DFT results

| compound | symmetry | system | functional | result |
|---|---|---|---|---|
| GeMo2Te5 | R3m | - | HSE06 hybrid DFT | calculated bandgap 0.36 eV |
| ZrSnSe3 (zirconium tin selenide) | Pnma | - | r2SCAN meta-GGA | formation energy -1.14 eV/atom |
| Pd2SnF12 (palladium tin fluoride) | R-3 | - | r2SCAN meta-GGA | theoretical density 4.43 g/cc; energy relative to competing phases 61 meV/atom; energy of cohesion 3.16 eV/atom |
| MgCrC2O6 | P2_1/c | - | r2SCAN+U+rVV10 | energy relative to competing phases 74 meV/atom |
| AlGaMg6Li6P8 | I-4m2 | - | r2SCANh | formation energy -0.79 eV/atom |
| PtSc2ZrO6 (platinum scandium zirconium oxide) | Cm | - | r2SCAN meta-GGA | net magnetization 0.00 Bohr magnetons per atom |
| Zr2SiN4 | P2_1/m | - | r2SCAN meta-GGA | formation energy -1.57 eV/atom |
| YAlO3 (yttrium aluminum oxide) | Pnma | (121) facet | r2SCAN meta-GGA | VBM depth below vacuum 6.65 eV |
| Sc2S3 | R-3c | - | r2SCAN meta-GGA | mean atomic volume 21.2 Å3/atom |
| Y2TaS5 | P-1 | - | r2SCAN+rVV10 | formation energy -1.91 eV/atom |
| Cu2Co2O3 (copper cobalt oxide) | Amm2 | - | r2SCAN+U | calculated bandgap 0.78 eV |
| Na4AlNH4 | R3m | - | r2SCAN+rVV10 | mean atomic volume 12.2 Å3/atom |